First-principles data

compound & case & method & remark & result \\
\hline
reaction Al(N(CH3)2)(CH3)* → Al(N(CH3)2)* + CH3* on W(110) & - & harmonic transition-state theory on r2SCAN+rVV10//rev-vdW-DF2 & the same calculation in rev-vdW-DF2 missed its lab check on barriers & lg(k_fwd/s⁻¹) at 200 °C 5.6; lg(k_fwd/s⁻¹) at 300 °C 6.6; lg(k_fwd/s⁻¹) at 400 °C 7.3; lg(k_rev/s⁻¹) at 300 °C, site-normalised, unit coverages 5.0 \\
surface decomposition of SiHN(CH₃)₂* to SiN(CH₃)₂* + H* on the Si termination of CoSi₂(111) & - & harmonic transition-state theory on rev-vdW-DF2 & this method missed its lab check on barriers & lg(k_fwd/s⁻¹) at 200 °C 6.5; lg(k_fwd/s⁻¹) at 300 °C 7.7; lg(k_fwd/s⁻¹) at 400 °C 8.6; lg(k_rev/s⁻¹) at 300 °C, site-normalised, unit coverages 6.6 \\
CH₃CH₂CH₂CH* → CH₃CH₂CH₂C* + H* on the Si-terminated C54-TiSi₂(111) surface & - & harmonic transition-state theory on optB88-vdW//rev-vdW-DF2 & the same calculation in rev-vdW-DF2 missed its lab check on barriers & lg(k_fwd/s⁻¹) at 200 °C 7.8; lg(k_fwd/s⁻¹) at 300 °C 8.8; lg(k_fwd/s⁻¹) at 400 °C 9.4; lg(k_rev/s⁻¹) at 300 °C, site-normalised, unit coverages 8.5 \\
elementary step SiCl₃I* → SiCl₃* + I* on the Si-terminated (011) surface of IrSi (axes b < a < c) & - & harmonic transition-state theory on r2SCAN+rVV10//rev-vdW-DF2 & the same calculation in rev-vdW-DF2 missed its lab check on barriers & lg(k_fwd/s⁻¹) at 200 °C 8.3; lg(k_fwd/s⁻¹) at 300 °C 9.1; lg(k_fwd/s⁻¹) at 400 °C 9.6; lg(k_rev/s⁻¹) at 300 °C, site-normalised, unit coverages -8.0; log10 of the fraction of gas-phase collisions with the surface that lead to reaction at 300 °C -1.9 \\
AlH₃(N(CH₃)₃)* → AlH₃* + N(CH₃)₃* on Al/Ni-terminated NiAl(110) & - & harmonic transition-state theory on RPBE//rev-vdW-DF2 & only an estimate, as no saddle converged & lg(k_fwd/s⁻¹) at 200 °C 8.3; lg(k_fwd/s⁻¹) at 300 °C 9.4; lg(k_fwd/s⁻¹) at 400 °C 10.2; lg(k_rev/s⁻¹) at 300 °C, site-normalised, unit coverages 12.8; log10 of the fraction of gas-phase collisions with the surface that lead to reaction at 300 °C 0.0 \\
CH₃CH(CH₃)NC(CH₃)N* → CH₃CH(CH₂)NC(CH₃)N* + H* on Al/Co-terminated CoAl(110) & - & harmonic transition-state theory on optB88-vdW//rev-vdW-DF2 & the same calculation in rev-vdW-DF2 missed its lab check on barriers & lg(k_fwd/s⁻¹) at 200 °C 5.6; lg(k_fwd/s⁻¹) at 300 °C 6.7; lg(k_fwd/s⁻¹) at 400 °C 7.4; lg(k_rev/s⁻¹) at 300 °C, site-normalised, unit coverages 4.5 \\
reaction H₂* + O* → OH* + H* on Ru(101̄1) & - & harmonic transition-state theory on rev-vdW-DF2 & this method missed its lab check on barriers & common logarithm of the rate constant of the forward reaction in s⁻¹ per site, at 200 °C and unit coverages 2.4; common logarithm of the rate constant of the forward reaction in s⁻¹ per site, at 300 °C and unit coverages 4.2; common logarithm of the rate constant of the forward reaction in s⁻¹ per site, at 400 °C and unit coverages 5.4; lg(k_rev/s⁻¹) at 300 °C, site-normalised, unit coverages 3.5 \\
the reaction CHNH2* → NH2* + CH* on Si-terminated NbSi2(10-12) & - & harmonic transition-state theory on r2SCAN+rVV10//rev-vdW-DF2 & the same calculation in rev-vdW-DF2 missed its lab check on barriers; the surface itself rearranges & lg(k_fwd/s⁻¹) at 200 °C 3.8; lg(k_fwd/s⁻¹) at 300 °C 5.5; lg(k_fwd/s⁻¹) at 400 °C 6.7 \\
SiHCl₃(ads) → SiCl₃(ads) + H(ads) on tetragonal MoSi₂(110) (Mo/Si termination) & - & harmonic transition-state theory on r2SCAN+rVV10//rev-vdW-DF2 & the same calculation in rev-vdW-DF2 missed its lab check on barriers; the saddle is mainly another motion than the bond's breaking & lg(k_fwd/s⁻¹) at 200 °C 10.0; lg(k_fwd/s⁻¹) at 300 °C 10.4; lg(k_fwd/s⁻¹) at 400 °C 10.6; lg(k_rev/s⁻¹) at 300 °C, site-normalised, unit coverages 11.1; log10 of the fraction of gas-phase collisions with the surface that lead to reaction at 300 °C 0.0 \\
reaction Si(CH3)3(N(C(CH3)(NCH3))(CH3))* → Si(CH3)2(N(C(CH3)(NCH3))(CH3))* + CH3* on Cu(111) & - & harmonic transition-state theory on rev-vdW-DF2 & this method missed its lab check on barriers & lg(k_fwd/s⁻¹) at 200 °C -5.1; lg(k_fwd/s⁻¹) at 300 °C -2.2; lg(k_fwd/s⁻¹) at 400 °C -0.2; lg(k_rev/s⁻¹) at 300 °C, site-normalised, unit coverages -0.1; log10 of the fraction of gas-phase collisions with the surface that lead to reaction at 300 °C -13.4 \\
decomposition of adsorbed MoO(NH)(OH) to adsorbed MoO(NH) and OH over the Mo/N-terminated (001) surface of β-Mo₂N & - & harmonic transition-state theory on rev-vdW-DF2 & this method missed its lab check on barriers; the program warned about an electronic state & lg(k_fwd/s⁻¹) at 200 °C 7.3; lg(k_fwd/s⁻¹) at 300 °C 8.3; lg(k_fwd/s⁻¹) at 400 °C 9.0; lg(k_rev/s⁻¹) at 300 °C, site-normalised, unit coverages 7.9 \\
surface decomposition of Al(CH₃)₂ClF* to Al(CH₃)₂F* + Cl* on the Al termination of Al₃Ti(110) & - & harmonic transition-state theory on optB88-vdW//rev-vdW-DF2 & the same calculation in rev-vdW-DF2 missed its lab check on barriers & lg(k_fwd/s⁻¹) at 200 °C 7.1; lg(k_fwd/s⁻¹) at 300 °C 8.0; lg(k_fwd/s⁻¹) at 400 °C 8.7; lg(k_rev/s⁻¹) at 300 °C, site-normalised, unit coverages 10.5 \\
MoCl₄* → MoCl₃* + Cl* on Mo(110) precovered with 7.1 CH₃/nm² & 1.12 nm² cell & harmonic transition-state theory on optB88-vdW//rev-vdW-DF2 & the same calculation in rev-vdW-DF2 missed its lab check on clean surfaces' barriers; may be too fast, as any rise to the separated fragments isn't counted & lg(k_fwd/s⁻¹) at 200 °C 5.5; lg(k_fwd/s⁻¹) at 300 °C 6.8; lg(k_fwd/s⁻¹) at 400 °C 7.7; log₁₀ of the reaction probability per gas-surface collision at 300 °C, without blocking by the layer 0.0 \\
adsorbed TaI₂ + adsorbed H → adsorbed TaI + adsorbed HI on Al-terminated Al₃Ta(110) & - & harmonic transition-state theory on optB88-vdW//rev-vdW-DF2 & the same calculation in rev-vdW-DF2 missed its lab check on barriers; no saddle, and the path may rise further & common logarithm of the rate constant of the forward reaction in s⁻¹ per site, at 200 °C and unit coverages -8.2; common logarithm of the rate constant of the forward reaction in s⁻¹ per site, at 300 °C and unit coverages -4.5; common logarithm of the rate constant of the forward reaction in s⁻¹ per site, at 400 °C and unit coverages -1.8; lg(k_rev/s⁻¹) at 300 °C, site-normalised, unit coverages 11.7 \\
reaction AlH(Me-amd)* → Al(Me-amd)* + H* on Al/Sc-terminated Al3Sc(111) & Me-amd: N,N'-dimethylacetamidinate & harmonic transition-state theory on r2SCAN+rVV10//rev-vdW-DF2 & the same calculation in rev-vdW-DF2 missed its lab check on barriers & lg(k_fwd/s⁻¹) at 200 °C 7.5; lg(k_fwd/s⁻¹) at 300 °C 8.6; lg(k_fwd/s⁻¹) at 400 °C 9.3; lg(k_rev/s⁻¹) at 300 °C, site-normalised, unit coverages 9.4 \\
reaction Rh(cod)(Cp)* → Rh(Cp)* + cod* on Rh(211) & cod: 1,5-cyclooctadiene & harmonic transition-state theory on r2SCAN+rVV10//rev-vdW-DF2 & the same calculation in rev-vdW-DF2 missed its lab check on barriers; DFT didn't follow the whole path; the slab's lower magnetic state isn't used & lg(k_fwd/s⁻¹) at 200 °C 8.5; lg(k_fwd/s⁻¹) at 300 °C 9.3; lg(k_fwd/s⁻¹) at 400 °C 9.9; lg(k_rev/s⁻¹) at 300 °C, site-normalised, unit coverages -5.0; log10 of the fraction of gas-phase collisions with the surface that lead to reaction at 300 °C 0.0 \\
Ir(C₂H₄)* dissociation into Ir* and C₂H₄* on I-precovered Ir(111) (3.9 I/nm²) & 1.03 nm² cell & harmonic transition-state theory on optB88-vdW//rev-vdW-DF2 & the same calculation in rev-vdW-DF2 missed its lab check on clean surfaces' barriers; DFT didn't follow the whole path & lg(k_fwd/s⁻¹) at 200 °C -0.7; lg(k_fwd/s⁻¹) at 300 °C 1.6; lg(k_fwd/s⁻¹) at 400 °C 3.2; lg(k_rev/s⁻¹) at 300 °C, site-normalised, unit coverages 6.4 \\
Ni(NO)_ads → Ni_ads + NO_ads on Ni/Si-terminated NiSi(111) & - & harmonic transition-state theory on r2SCAN+rVV10//rev-vdW-DF2 & the same calculation in rev-vdW-DF2 missed its lab check on barriers; the surface itself rearranges & lg(k_fwd/s⁻¹) at 200 °C 7.2; lg(k_fwd/s⁻¹) at 300 °C 7.8; lg(k_fwd/s⁻¹) at 400 °C 8.3; lg(k_rev/s⁻¹) at 300 °C, site-normalised, unit coverages 1.6 \\
surface reaction CH₃N(C)CH₂C(CH₂)O_ads → CH₃N(C)CH₂C(CH)O_ads + H_ads on single-crystal Ni(111) & - & harmonic transition-state theory on RPBE//rev-vdW-DF2 & - & lg(k_fwd/s⁻¹) at 200 °C 6.8; lg(k_fwd/s⁻¹) at 300 °C 7.9; lg(k_fwd/s⁻¹) at 400 °C 8.7; lg(k_rev/s⁻¹) at 300 °C, site-normalised, unit coverages 8.3 \\
reaction ring-C6* → chain-C6* on Ni-terminated δ-Ni2Si(100) (axes b < a < c) & chain-C6: a chain of bare carbon atoms, ring-C6: a ring of bare carbon atoms & harmonic transition-state theory on r2SCAN+rVV10//rev-vdW-DF2 & the same calculation in rev-vdW-DF2 missed its lab check on barriers & lg(k_fwd/s⁻¹) at 200 °C 10.5; lg(k_fwd/s⁻¹) at 300 °C 11.0; lg(k_fwd/s⁻¹) at 400 °C 11.3; log10 of the reverse rate coefficient in s⁻¹ at 300 °C -4.8 \\
the reaction cyclo[CCHCHCHCH]* → CHCHCHCHC* on Co(0001) & - & harmonic transition-state theory on rev-vdW-DF2 & this method missed its lab check on barriers & lg(k_fwd/s⁻¹) at 200 °C 8.8; lg(k_fwd/s⁻¹) at 300 °C 9.4; lg(k_fwd/s⁻¹) at 400 °C 9.9; log10 of the reverse rate coefficient in s⁻¹ at 300 °C 4.9 \\
reaction cyclo[CH2CH2CH2CH2CH2]* → cyclo[CH2CH2CH2CH2CH]* + H* on Si-terminated TiSi(210) (axes b < c < a) & - & harmonic transition-state theory on r2SCAN+rVV10//rev-vdW-DF2 & the same calculation in rev-vdW-DF2 missed its lab check on barriers & lg(k_fwd/s⁻¹) at 200 °C 2.3; lg(k_fwd/s⁻¹) at 300 °C 3.9; lg(k_fwd/s⁻¹) at 400 °C 5.0; lg(k_rev/s⁻¹) at 300 °C, site-normalised, unit coverages 7.7; log10 of the fraction of gas-phase collisions with the surface that lead to reaction at 300 °C -7.4 \\
surface reaction cyclo[C(CH₃)(SiH₂)CHCHCHCH](ads) → MeCp(ads) + SiH₂(ads) on PtSi(011) with Si termination (b < a < c setting) & - & harmonic transition-state theory on rev-vdW-DF2 & this method missed its lab check on barriers & lg(k_fwd/s⁻¹) at 200 °C 2.8; lg(k_fwd/s⁻¹) at 300 °C 4.7; lg(k_fwd/s⁻¹) at 400 °C 6.1; lg(k_rev/s⁻¹) at 300 °C, site-normalised, unit coverages 6.4 \\
reaction C2H4* → 2 CH2* on Si-terminated ZrSi2(021) (axes c < a < b) & - & harmonic transition-state theory on RPBE//rev-vdW-DF2 & - & lg(k_fwd/s⁻¹) at 200 °C 4.8; lg(k_fwd/s⁻¹) at 300 °C 6.3; lg(k_fwd/s⁻¹) at 400 °C 7.3; lg(k_rev/s⁻¹) at 300 °C, site-normalised, unit coverages 4.2; log10 of the fraction of gas-phase collisions with the surface that lead to reaction at 300 °C -6.4 \\